Simulation summary

r2SCAN meta-GGA run on Al2 C3 Ti5 (R-3m, No. 166), neutral C vacancy (V_C) (site 1 of 2), 40-atom supercell, referenced to the pure elements (remark: doubtful: it includes the strain energy of another functional's geometry) finished: defect formation energy = 2.64 eV
WC run on Zn3SeTe2 (P3m1), neutral Se interstitial, 24-atom cell, from the pure elements (remark: doubtful: it includes the strain energy of another functional's geometry) finished: defect formation energy = 1.42 eV
PBE+D3(BJ) run on Mo4 S3 Se3 Te2 (Pm, No. 6), neutral Te vacancy (V_Te) (site 2 of 2), 24-atom supercell, referenced to the pure elements finished: defect formation energy = 1.96 eV
PET-OMat-S (machine-learned potential) run on Ge3 N8 Si3 (Pm, No. 6), neutral N vacancy (V_N) (site 6 of 8), 28-atom supercell, referenced to the pure elements finished: defect formation energy = 4.08 eV
r2SCAN meta-GGA run on C11b Hf2Cu, neutral Cu on the Hf site (Cu_Hf), in-plane strain: -1% biaxial, plane: (001), cell size: 27 atoms, μ_Cu at the Cu-rich limit (remark: doubtful: it includes the strain energy of another functional's geometry) finished: defect formation energy = 1.12 eV
DFT (PBE) run on Al11 Ni2 Ta1 Ti2 (P4mm, No. 99), neutral Al vacancy (V_Al) (site 7 of 7), 32-atom supercell, referenced to the pure elements finished: defect formation energy = 0.37 eV
PBE+D3(BJ) run on MgCu2 (Fd-3m), neutral Cu vacancy, 24-atom cell, Cu-rich (remark: doubtful: it includes the strain energy of another functional's geometry) finished: defect formation energy = 1.43 eV
MACE-MPA-0 (machine-learned potential) run on wurtzite CdTe (P63mc, No. 186), neutral Te on the Cd site (Te_Cd), 36-atom supercell, Cd-rich conditions finished: defect formation energy = 3.06 eV
DFT-LDA run on C2 F1 Sc3 (P-3m1, No. 164), neutral Sc vacancy (V_Sc) (6-fold site), 24-atom supercell, referenced to the pure elements (remark: doubtful: it includes the strain energy of another functional's geometry) finished: defect formation energy = 9.24 eV
r2SCAN meta-GGA run on Pd6Si2Ge (P3), neutral Si vacancy (site 2 of 2), 27-atom cell, from the pure elements (remark: doubtful: it includes the strain energy of another functional's geometry) finished: defect formation energy = 2.44 eV
MACE-MPA-0 (machine-learned potential) run on Hf1 O8 Zr3 (Amm2, No. 38), neutral Hf on the Zr site (Hf_Zr) (site 2 of 2), 24-atom supercell, referenced to the pure elements finished: defect formation energy = -0.59 eV
DFT (PBEsol) run on cassiterite (SnO2), neutral O vacancy (V_O), 24-atom supercell, Sn-rich conditions finished: defect formation energy = 1.48 eV
GFN1-xTB (tight binding) run on 4H-Ge, neutral vacancy (V_Ge) (site 1 of 2), 72-atom supercell, referenced to the pure elements finished: defect formation energy = 0.44 eV
DFT (PBEsol) run on Ir2 Pd1 Pt1 Si4 (Pm, No. 6), neutral Pt vacancy (V_Pt), 32-atom supercell, referenced to the pure elements finished: defect formation energy = 2.55 eV
PET-MAD-S 1.6 (machine-learned potential) run on Ge2 Se1 Sn1 Te2 (P3m1, No. 156), neutral Ge vacancy (V_Ge) (next to 6 Te), 24-atom supercell, referenced to the pure elements (remark: doubtful: it includes the strain energy of another functional's geometry) finished: defect formation energy = 0.07 eV
PET-OMAD-S (machine-learned potential) run on Ge2 Si4 W3 (Fmm2, No. 42), neutral Ge on the Si site (Ge_Si) (next to 5 Si and 5 W), 27-atom supercell, referenced to the pure elements finished: defect formation energy = 0.64 eV